Computed values

At the PBEsol+DMFT level, NbCoP (Pnma, orthorhombic) shows a calculated band gap of 0.0 eV. At the PBEsol level, the (110) face of Tl₅BiSe₄ (C2/m, monoclinic) (d_slab = 8.3 Å) shows a conduction band minimum below the vacuum level of 3.4 eV. According to PBEsol, the (010) surface of Ga2AlB2As5 (Cm) (3.7 Å film) has an ionization energy of 5.5 eV. At the HSE06 level, the (100) face of Hf₃P (I4̄, tetragonal) (d_slab = 10.6 Å) shows a density of electronic states g(E) within roughly 0.2 eV on either side of the Fermi level of 0.472 states/eV per atom. At the r²SCAN+rVV10 level, an In-on-Pb substitution (site 1 of 4) in ordered Pb₂SnSe₂.₅Te₀.₅ (P3m1, trigonal) (sublattice concentration 1/12) (remark: doubtful: it includes the strain energy of another functional's geometry) shows a substitutional energy of 0.5 eV. At the PET-OMat-S (machine-learned potential) level, AsS₂ (P2₁, monoclinic) (remark: doubtful: it includes the strain energy of another functional's geometry) shows an enthalpy of formation of -0.1 eV per atom. According to PBEsol, the (0001) surface of Co (R-3m) (22.6 Å film) has a work function φ of 4.8 eV. Experimentally, Co (P63/mmc) has a work function of 5.2 eV (single crystal, (0001) face, angle-resolved photoemission). According to PET-OMat-S (machine-learned potential), a W-on-Mn substitution in orthorhombic MnAl₆ (sublattice concentration 1/4) has a substitutional energy of 1.0 eV. According to LDA, the (010) face of Rb₂Cu₂ZrS₄ (C2/m, monoclinic) (d_slab = 7.6 Å) (remark: doubtful: it includes the strain energy of another functional's geometry) has a γ_surf of 0.6 J m-2. At the PBEsol level, the (100) face of FeSO₄ (Pmn2₁, orthorhombic) (d_slab = 8.9 Å) (remark: not the ground state) shows a conduction band minimum below the vacuum level of 5.0 eV. At the MS-B86bl level, a Zn-on-Li substitution in KLi₂AcBi₂ (P3̄m1, trigonal) (sublattice concentration 1/8) (remark: doubtful: it includes the strain energy of another functional's geometry) shows a substitutional energy of 0.9 eV. According to r²SCAN+SOC, a neutral Bi-on-Te antisite (site 2 of 2) in Sc8Bi3AsTe4 (R-3m) (32-atom cell) has a density of electronic states g(E) within roughly 0.4 eV on either side of the Fermi level of 0.512 states/eV per atom. At the LDA level, Hf₄InC₂Sb (P6̄m2, hexagonal) (remark: doubtful: it includes the strain energy of another functional's geometry) shows an enthalpy of formation of -0.8 eV per atom. According to PBEsol, a neutral Sr vacancy defect (site 2 of 2) in Sr₃TiFe₂O₉ (P3̄m1, trigonal) (45-atom cell, chemical potentials of the pure elements) has a ΔEf of 7.5 eV. At the LAK level, ordered AlAs₀.₅Sb₀.₅ (I4̄2d, tetragonal) (remark: doubtful: it includes the strain energy of another functional's geometry) shows an enthalpy of formation of -0.4 eV per atom. At the r2SCAN level, a neutral C vacancy defect (site 1 of 2) in Zr₄GaC₃ (P6₃/mmc, hexagonal) (48-atom cell, chemical potentials of the pure elements) shows a ΔEf of 2.0 eV.